DFT results

| Compound | Space group | Theory | Shear modulus [GPa] | Young's modulus [GPa] |
|---|---|---|---|---|
| MgPd3S4 | I4/mmm, No. 139 | DFT (r2SCAN) | 42 | 111 |